Computed values

Within DD-RSH-CAM, Re_{Mg} in magnesium oxide (MgO) (space group Fm-3m) is found to have a no-phonon line energy for hole trapping by the defect in charge state +1 of 5.02 eV, a structural relaxation energy after a defect of charge +1 captures a hole of 1.29 eV, a mean energy of the phonons coupled to hole capture by a centre of charge +1 of 81 meV, a Huang–Rhys factor (lower bound) for hole capture in the +1 charge state of 16.0, a classical hole capture barrier from the configuration coordinate diagram (initial charge +1) of 2.70 eV and a photoluminescence peak energy for radiative recombination of a valence-band hole with the defect in charge state +1 of 3.73 eV.
Within hybrid DFT (HSE06), Ag_{Zn} in sphalerite zinc selenide is found to have a ZPL energy for electron capture by the 0 charge state of 1.94 eV, a relaxation energy for electron capture in charge state 0 of 0.18 eV, a mean phonon energy of the q → q − 1 electron-capture transition with q = 0 of 24 meV, a lower bound on the Huang–Rhys factor S for electron capture in charge state 0 of 7.3, a configuration-coordinate crossing-point barrier for electron capture by the 0 charge state of 4.42 eV and a photoluminescence peak energy for radiative recombination of a conduction-band electron with the defect in charge state 0 of 1.76 eV.
C on O's site in bixbyite In2O3 (space group Ia-3) was studied in hybrid DFT (HSE06) (remark: a charge may not be stable), where its no-phonon line energy for hole trapping by the defect in charge state +3 equals 2.36 eV, its structural relaxation energy after a defect of charge +3 captures a hole equals 1.40 eV, its photoluminescence peak energy for radiative recombination of a valence-band hole with the defect in charge state +3 equals 0.97 eV and its 300 K emission peak width (FWHM) for capture of a VBM hole by the +3 charge state equals 0.91 eV.
Within DD-RSH-CAM, Ge on Ti's site in rutile TiO2 (space group P42/mnm) (remark: a charge may not be stable) is found to have a ZPL energy for electron capture by the +1 charge state of 3.24 eV, a relaxation energy for electron capture in charge state +1 of 1.56 eV, a mean phonon energy of the q → q − 1 electron-capture transition with q = +1 of 59 meV, a lower bound on the Huang–Rhys factor S for electron capture in charge state +1 of 26.4, a configuration-coordinate crossing-point barrier for electron capture by the +1 charge state of 0.46 eV and a photoluminescence peak energy for radiative recombination of a conduction-band electron with the defect in charge state +1 of 1.68 eV.
Si_{P} in zinc-blende aluminum phosphide was studied in hybrid DFT (HSE06) (remark: not checked against measurements), where its ZPL energy for electron capture by the 0 charge state equals 1.54 eV, its relaxation energy for electron capture in charge state 0 equals 0.40 eV, its mean phonon energy of the q → q − 1 electron-capture transition with q = 0 equals 46 meV, its lower bound on the Huang–Rhys factor S for electron capture in charge state 0 equals 8.7, its configuration-coordinate crossing-point barrier for electron capture by the 0 charge state equals 0.82 eV and its photoluminescence peak energy for radiative recombination of a conduction-band electron with the defect in charge state 0 equals 1.14 eV.
Within DD-RSH-CAM, interstitial Ar in 3C-SiC (space group F-43m) (remark: the carriers may be the host's own; a lower state may be missing; this method missed its lab check on levels) is found to have a no-phonon line energy for hole trapping by the defect in charge state +1 of 1.56 eV, a structural relaxation energy after a defect of charge +1 captures a hole of 0.28 eV, a mean energy of the phonons coupled to hole capture by a centre of charge +1 of 90 meV, a Huang–Rhys factor (lower bound) for hole capture in the +1 charge state of 3.1, a classical hole capture barrier from the configuration coordinate diagram (initial charge +1) of 1.46 eV and a photoluminescence peak energy for radiative recombination of a valence-band hole with the defect in charge state +1 of 1.28 eV.
Within hybrid DFT (HSE06), Si_{N} in ordered Sc0.125Al0.875N (space group Cm) (ordered alloy, Wyckoff position 2a, coordinated by 4 Al at an average distance of 1.94 Å) (remark: not checked against measurements) is found to have a no-phonon line energy for hole trapping by the defect in charge state -1 of 2.74 eV, a structural relaxation energy after a defect of charge -1 captures a hole of 0.62 eV, a mean energy of the phonons coupled to hole capture by a centre of charge -1 of 73 meV, a Huang–Rhys factor (lower bound) for hole capture in the -1 charge state of 8.4, a classical hole capture barrier from the configuration coordinate diagram (initial charge -1) of 1.82 eV and a photoluminescence peak energy for radiative recombination of a valence-band hole with the defect in charge state -1 of 2.12 eV.
Y_{Zr} in ferroelectric orthorhombic zirconia was studied in r2SCAN with HSE06 band edges + a polaron self-interaction correction (remark: a charge may not be stable; this method missed its lab check on levels), where its ZPL energy for electron capture by the 0 charge state equals 4.77 eV, its relaxation energy for electron capture in charge state 0 equals 1.07 eV, its mean phonon energy of the q → q − 1 electron-capture transition with q = 0 equals 55 meV, its lower bound on the Huang–Rhys factor S for electron capture in charge state 0 equals 19.5, its configuration-coordinate crossing-point barrier for electron capture by the 0 charge state equals 3.19 eV and its 300 K emission peak width (FWHM) for capture of a CBM electron by the 0 charge state equals 0.64 eV.
Ru_{i} in rhombohedral yttrium oxyfluoride (space group R-3m) was studied in DD-RSH-CAM (remark: a lower state may be missing; this method missed its lab check on levels), where its no-phonon line energy for hole trapping by the defect in charge state +1 equals 5.17 eV, its structural relaxation energy after a defect of charge +1 captures a hole equals 1.67 eV, its mean energy of the phonons coupled to hole capture by a centre of charge +1 equals 56 meV, its Huang–Rhys factor (lower bound) for hole capture in the +1 charge state equals 29.6, its classical hole capture barrier from the configuration coordinate diagram (initial charge +1) equals 1.83 eV and its photoluminescence peak energy for radiative recombination of a valence-band hole with the defect in charge state +1 equals 3.50 eV.
Within DD-RSH-CAM, Sr_{Si} in alpha-silicon nitride (6c site, 4-fold coordinated by nitrogen, average site–N distance 1.74 Å) (remark: a charge may not be stable) is found to have a ZPL energy for electron capture by the -1 charge state of 3.67 eV, a relaxation energy for electron capture in charge state -1 of 1.02 eV, a mean phonon energy of the q → q − 1 electron-capture transition with q = -1 of 92 meV, a lower bound on the Huang–Rhys factor S for electron capture in charge state -1 of 11.2, a configuration-coordinate crossing-point barrier for electron capture by the -1 charge state of 1.71 eV and a photoluminescence peak energy for radiative recombination of a conduction-band electron with the defect in charge state -1 of 2.64 eV.
Within DD-RSH-CAM, Ta_{i} in polar orthorhombic hafnium oxide (space group Pca2_1) (remark: a lower state may be missing; an unsure finite-size correction; this method missed its lab check on levels) is found to have a ZPL energy for electron capture by the +5 charge state of 3.64 eV, a relaxation energy for electron capture in charge state +5 of 1.32 eV, a mean phonon energy of the q → q − 1 electron-capture transition with q = +5 of 70 meV, a lower bound on the Huang–Rhys factor S for electron capture in charge state +5 of 18.8, a configuration-coordinate crossing-point barrier for electron capture by the +5 charge state of 1.02 eV and a photoluminescence peak energy for radiative recombination of a conduction-band electron with the defect in charge state +5 of 2.32 eV.
Si_{i} in hexagonal boron nitride was studied in r2SCAN+rVV10 with HSE06 band edges (remark: a lower state may be missing), where its ZPL energy for electron capture by the +1 charge state equals 2.93 eV, its relaxation energy for electron capture in charge state +1 equals 1.40 eV, its mean phonon energy of the q → q − 1 electron-capture transition with q = +1 equals 57 meV, its configuration-coordinate crossing-point barrier for electron capture by the +1 charge state equals 0.42 eV and its 300 K emission peak width (FWHM) for capture of a CBM electron by the +1 charge state equals 0.74 eV.
Zr_{Dy} in cubic dysprosium oxide (at the 8a Wyckoff position with 6 O nearest neighbours, average distance 2.28 Å) was studied in r2SCAN with HSE06 band edges + a polaron self-interaction correction (remark: this method missed its lab check on levels), where its no-phonon line energy for hole trapping by the defect in charge state 0 equals 4.50 eV, its structural relaxation energy after a defect of charge 0 captures a hole equals 1.02 eV, its mean energy of the phonons coupled to hole capture by a centre of charge 0 equals 61 meV, its Huang–Rhys factor (lower bound) for hole capture in the 0 charge state equals 16.6, its classical hole capture barrier from the configuration coordinate diagram (initial charge 0) equals 2.96 eV and its 300 K emission peak width (FWHM) for capture of a VBM hole by the 0 charge state equals 0.65 eV.
Ba_{Zn} in indium gallium zinc oxide (ZnInGaO4) (space group R3m) was studied in r2SCAN with HSE06 band edges + a polaron self-interaction correction, where its ZPL energy for electron capture by the +1 charge state equals 2.62 eV, its relaxation energy for electron capture in charge state +1 equals 0.85 eV, its mean phonon energy of the q → q − 1 electron-capture transition with q = +1 equals 43 meV, its lower bound on the Huang–Rhys factor S for electron capture in charge state +1 equals 19.8, its configuration-coordinate crossing-point barrier for electron capture by the +1 charge state equals 0.92 eV and its 300 K emission peak width (FWHM) for capture of a CBM electron by the +1 charge state equals 0.55 eV.
Within r2SCAN with HSE06 band edges, N_{S} in zinc-blende cadmium sulfide (remark: this method missed its lab check on levels) is found to have a ZPL energy for electron capture by the 0 charge state of 1.43 eV, a relaxation energy for electron capture in charge state 0 of 0.41 eV, a mean phonon energy of the q → q − 1 electron-capture transition with q = 0 of 27 meV, a lower bound on the Huang–Rhys factor S for electron capture in charge state 0 of 14.8, a configuration-coordinate crossing-point barrier for electron capture by the 0 charge state of 0.65 eV and a 300 K emission peak width (FWHM) for capture of a CBM electron by the 0 charge state of 0.36 eV.
Co on Ti's site in tetragonal BaTiO3 (space group P4mm) was studied in DD-RSH-CAM (remark: the perfect host is probably unstable at 0 K; this method missed its lab check on levels), where its ZPL energy for electron capture by the -1 charge state equals 2.78 eV, its relaxation energy for electron capture in charge state -1 equals 1.43 eV, its mean phonon energy of the q → q − 1 electron-capture transition with q = -1 equals 75 meV, its lower bound on the Huang–Rhys factor S for electron capture in charge state -1 equals 19.0, its configuration-coordinate crossing-point barrier for electron capture by the -1 charge state equals 0.32 eV and its photoluminescence peak energy for radiative recombination of a conduction-band electron with the defect in charge state -1 equals 1.35 eV.